monoclinic Ge2SiO6 [No. 15] by r2SCAN → formation energy -2.14 eV per atom
orthorhombic Nb36OsSi23 [No. 25] by r2SCAN → formation energy -0.68 eV per atom
orthorhombic Ba2ZnSe3 [No. 62] by r2SCAN → formation energy -1.88 eV per atom
monoclinic CaHf(PO4)2 [No. 12] by r2SCAN → formation energy -3.05 eV per atom
Hf4ZrC4 [Cm] by r2SCAN → formation energy -1.00 eV per atom
Ba3(BO3)As [P63/mmc] by r2SCAN → formation energy -2.54 eV per atom
FeGa15Si8Te8 [C2] by r2SCAN+rVV10 → formation energy -0.12 eV per atom
triclinic HgCd7Ga8P8S8 [No. 1] by r2SCANh → formation energy -0.63 eV per atom
tetragonal ThGeS [No. 139] by r2SCAN+rVV10 → formation energy -1.61 eV per atom
orthorhombic Cd5OS4 [No. 36] by HSE06+D3 → formation energy -0.77 eV per atom
AgCoS2 [I-42d] by r2SCAN → formation energy -0.27 eV per atom
orthorhombic AgHgBr3 [No. 36] by optB86b-vdW → formation energy -0.35 eV per atom
monoclinic Ba3Bi2Se6 [No. 12] by r2SCAN+rVV10 → formation energy -1.48 eV per atom
trigonal Ag8ZnAl7O16 [No. 164] by r2SCANh → formation energy -2.00 eV per atom
rock-salt magnesium selenide [No. 225] by r2SCAN → formation energy -1.46 eV per atom [lab value: formation enthalpy = -272 kJ/mol (NaCl type (B1), 298 K)]
LiCu3 [I4/mmm] by r2SCAN → formation energy -0.01 eV per atom
monoclinic Sr7Ti12SnO32 [No. 8] by HSE06 → formation energy -3.15 eV per atom
cubic V2MoOs [No. 225] by r2SCAN → formation energy -0.37 eV per atom
triclinic Zn8Be7AuS16 [No. 1] by r2SCAN → formation energy -0.95 eV per atom
monoclinic Tl2Te5 [No. 12] by r2SCAN+rVV10 → formation energy -0.15 eV per atom
Ge4Se9 [Pca21] by HSE06+D3 → formation energy -0.26 eV per atom
SnGe7F32 [I-43m] by optB86b-vdW → formation energy -2.39 eV per atom
orthorhombic Ni5Zn2Si [No. 65] by r2SCAN → formation energy -0.31 eV per atom
orthorhombic KPtGe2 [No. 63] by r2SCAN → formation energy -0.34 eV per atom